crystal, space group, theory, result
Mg3BeP2N6, "P1, no. 1", r2SCAN, average distance from Be to its 4 nearest neighbors 1.819 Å
Be3ZnAt8, "C2, no. 5", r²SCAN+D3(BJ), average distance from Be to its 4 nearest neighbors 2.529 Å; average distance from Zn to its 4 nearest neighbors 2.702 Å
BeCdSeTe, Cc, PBEsol, average distance from Be to its 4 nearest neighbors 2.341 Å; average distance from Cd to its 4 nearest neighbors 2.716 Å
ordered BeHg2Te0.5Se2.5, "Cm, no. 8", r2SCAN, average distance from Be to its 4 nearest neighbors 2.299 Å